Formula & Space group & Case & Theory & Formation energy from the elements [eV/atom] \\
\hline
V2WO7 & Imm2 & - & r²SCAN+U+rVV10 & -2.3 \\
monoclinic AgHf2BO6 & P2_1/c & - & r2SCAN & -2.9 \\
Nb4C3N & R-3m & - & LDA & -0.8 \\
SrCoO2F & P21 & - & HSE06 & -2.5 \\
monoclinic cobalt iron selenide (CoFeSe3) & C2/c & - & r²SCAN+rVV10 & -0.3 \\
tetragonal zirconium tin silicide (Zr6SnSi2) & P4/ncc & - & r2SCAN & -0.7 \\
triclinic NbP2Se6 & P1 & - & r²SCAN+rVV10 & -0.4 \\
monoclinic potassium barium iron oxide (KBaFe3O6) & P2_1 & - & r²SCAN+U & -1.9 \\
tetragonal AlPO2S2 & P4_2/m & - & r²SCAN+rVV10 & -1.7 \\
tetragonal scandium tin oxide (Sc2SnO2) & I4/mmm & - & r2SCAN & -2.7 \\
tetragonal V6InSn intermetallic & P4/mmm & - & r2SCAN & -0.1 \\
HC(NH2)2FeS2 & P-1 & - & r²SCAN+rVV10 & -0.3 \\
monoclinic BaV3Rh5 intermetallic & C2/m & - & r2SCAN & -0.3 \\
monoclinic calcium iron scandium nitride (CaFe2ScN3) & P2/m & - & r2SCAN & -0.8 \\
orthorhombic YRuSn2 intermetallic & Pbam & no spin & r2SCAN & -0.5 \\
tetragonal titanium platinum germanide (TiPt5Ge) & P4/mmm & - & r2SCAN & -0.8 \\